Computed values

Within PBEsol, orthorhombic ZnSrH2F2 (Cmmm) (remark: doubtful) is found to have a mean electron mass of 0.70 m_e.
trigonal Au6Cs4S5 (P31m) (pressure: 0.5 GPa) was studied in PBEsol, where its mean electron mass equals 0.62 m_e.
Within WC, layered perovskite TiSr2O4 (pressure: 4 GPa) (remark: doubtful) is found to have a mean electron mass of 0.57 m_e.
monoclinic SnAg3P7 (P21/m) ((001)-plane biaxial strain: +2%) was studied in r2SCAN (remark: doubtful: the k-points may have missed a band edge, or a crossing of bands), where its mean electron mass equals 0.36 m_e.
A sheet of WTe2 (in-plane strain: -0.75%, biaxial) was studied in PBE+SOC, where its mean electron mass equals 0.38 m_e.
Within r2SCAN, rhombohedral ordered PbZr0.5Ti0.5O3 (R3m) ((0001)-plane biaxial strain: -0.5%) is found to have a mean electron mass of 1.38 m_e.
monoclinic ordered CuIn0.5Ga0.5O2 (P2/m) (-3% uniaxial deformation along [100]) was studied in revPBE+D3(BJ) (remark: doubtful: the gap is so narrow that the bands may be inverted), where its mean electron mass equals 0.46 m_e.
SnGeBi2Te5 (R3m) was studied in AM05 (remark: doubtful: the gap is so narrow that the bands may be inverted), where its mean electron mass equals 0.18 m_e.
rhombohedral ordered Ga0.75Al0.25N (R-3m) ((0001)-plane biaxial strain: +1.5%) was studied in PBE+D4, where its mean electron mass equals 0.25 m_e.
Within PBEsol, orthorhombic MgSiN2 (Pna21) is found to have a mean electron mass of 0.36 m_e.
Within LDA, monoclinic ordered Sc0.5In0.25Al0.25N (P2/m) (uniaxial strain ∥ [001]: +2.25%, transverse dimensions constant) is found to have a mean electron mass of 0.51 m_e.
A sheet of GeSe was studied in LDA, where its mean electron mass equals 0.09 m_e.
cubic ordered K0.75Na0.25LiS (P-43m) was studied in LDA, where its mean electron mass equals 0.35 m_e.
trigonal ordered Ge0.25Si0.75 (P3m1) (pressure: 1 GPa) was studied in GFN1-xTB (tight binding), where its mean electron mass equals 0.30 m_e.
monoclinic Sc2YLaO6 (Cm) ((001) biaxial strain, ε_∥ = +2%, ε_⊥ = 0) was studied in LDA, where its mean electron mass equals 1.47 m_e.
Within PBE, In2GeSiO7 (Cm) (-2.4% biaxial strain in the (010) plane) is found to have a mean electron mass of 0.30 m_e.
Within r²SCAN+D3(BJ), hexagonal ordered Mg0.5Zn0.5O (P-6m2) is found to have a mean electron mass of 0.28 m_e.
Within PBEsol+D3(BJ), triclinic SiPCl (P1) (-0.8% uniaxial deformation along [001]) (remark: doubtful) is found to have a mean electron mass of 0.95 m_e.
Within PBEsol, trigonal ordered Mg0.25Cd0.5Zn0.25S (P3m1) is found to have a mean electron mass of 0.17 m_e.
Within GFN1-xTB (tight binding), MoWSe4 (P-3m1) (+2.4% uniaxial strain along [11-20], other dimensions held) is found to have a mean electron mass of 0.98 m_e.
cubic ordered CaZr0.5Hf0.5O3 (Fm-3m) was studied in r2SCAN, where its mean electron mass equals 0.52 m_e.
Rb2SeCl3I3 (R3m) (at 6 GPa) was studied in LDA, where its mean electron mass equals 0.20 m_e.
HfSnSSe3 (P3m1) (+2% biaxial strain in the (0001) plane, other dimensions held) was studied in LDA, where its mean electron mass equals 0.42 m_e.
Within PBE, rhombohedral ordered GaP0.6As0.4 (R3m) is found to have a mean electron mass of 0.09 m_e.
Within PW91, hexagonal TiSiC2 (P63mc) (-3% uniaxial deformation along [1-100]) is found to have a mean electron mass of 0.40 m_e.
Within PBE, monoclinic ordered CdS0.25Se0.25Te0.5 (Pm) (pressure: 0.5 GPa) is found to have a mean electron mass of 0.06 m_e.
Within PBE, orthorhombic ordered Ba0.5Sr0.5ZrO3 (Amm2) (shear strain of +1.5% between the [010] and [001] directions) is found to have a mean electron mass of 0.58 m_e.
Within PBEsol, rhombohedral ordered Hg0.2Zn0.8S (R3m) is found to have a mean electron mass of 0.14 m_e.
Within WC, rhombohedral TiSnPb2O6 (R3m) is found to have a mean electron mass of 0.35 m_e.
Within r2SCAN, monoclinic PtTiS4 (C2/m) is found to have a mean electron mass of 0.45 m_e.
Within PBEsol, AlVO4 (I-4m2) (-0.5% biaxial strain in the (100) plane) (remark: doubtful) is found to have a mean electron mass of 0.42 m_e.
InHF2 (P4/mmm) (-1.6% biaxial strain in the (001) plane) was studied in PBEsol+D3(BJ), where its mean electron mass equals 0.29 m_e.